DFT results

1. AlGaIn2Se6, 2D form, under an in-plane biaxial strain of +1.5%: HSE computed smallest direct gap 1.965 eV
2. Ni2BaP2 [I4/mmm], biaxial ε∥ = +1%, (001) plane: PET-OMat-S (machine-learned potential) volume 18.8 Å³/atom
3. NaLi4F5 [I4/mmm], +1.12% shear, axes [001] and [100]: mBJ (remark: doubtful) hole mass (harmonic mean over directions) 3.464 m_e
4. SrGa2 [P6/mmm], +0.8% uniaxial strain along [1-100]: r²SCAN lowest optical phonon at the zone centre (negative if imaginary) 82.13 cm⁻¹
5. MoTaO4, 2D form, under an in-plane biaxial strain of -1.5%: GGA-PBEsol density of states within about 0.2 eV of the Fermi level 0.323 states/eV per atom, energy relative to the unstrained cell 11.54 meV/atom, mean in-plane stress, positive in tension -5.110 N/m
6. Pb6OTe5 [C2/m]: r²SCAN (remark: doubtful: it includes the strain energy of another functional's geometry) formation energy -0.54 eV/atom
7. Ge3As4 [P63/m]: PET-OMAD-S (machine-learned potential) volume 26.0 Å³/atom
8. RuSe2 (ruthenium diselenide) [Pa-3]: AM05 (remark: without LO-TO splitting) highest zone-center phonon 284 cm-1
9. L21 InAu2Yb: r²SCAN+rVV10 (remark: doubtful: it includes the strain energy of another functional's geometry) formation energy -0.82 eV/atom
10. trigonal Se [P3221], -2% uniaxial strain along [0001]: r²SCAN+rVV10 (remark: doubtful: it relaxed to a cell whose proportions differ from the given one's by over 8%) energy relative to the unstrained cell 1.902 meV/atom, uniaxial stress, positive in tension -1.181 GPa
11. GaLiBa2O4 [P4/mmm]: SevenNet-0 (machine-learned potential) volume 16.5 Å³/atom
12. Hf2V3N5 [R-3m], +1.6% biaxial strain in the (0001) plane, other dimensions held: GGA-PBEsol density of states within about 0.2 eV of the Fermi level 0.725 states/eV per atom, mean in-plane stress, positive in tension 10.25 GPa